Within CCSD(T)//ωB97X-D3(BJ), the gas-phase reaction SiCl(CH3)3 + PH3 → CH3Si(CH3)2PH2 + HCl is found to have a reaction enthalpy at 298 K of 90.5 kJ/mol.
Within r2SCAN-D4//ωB97X-D3(BJ), the gas-phase ligand exchange Mo(N(CH3)2)4 + AlH3 → MoH(N(CH3)2)3 + AlH2(N(CH3)2) (remark: not checked against measurements) is found to have a reaction enthalpy at 298 K of -29.6 kJ/mol.